Computed values

formula	symmetry	case	functional	remark	eQV_zz/h (⁶⁷Zn) [MHz]	integrated spin magnetization in the atom's Voronoi volume [electrons]
wurtzite ZnO	P63mc	Ag on Zn's site next to a vacancy of Zn, charge 0, spin 1/2, about Cs symmetry, nucleus: Zn with 4 O at 1.97 to 1.98 Å, 2.99 Å from the atom with the most spin	PBEsol on HSE06 geometries	not a gapped ground state in this method	-0.35	0.000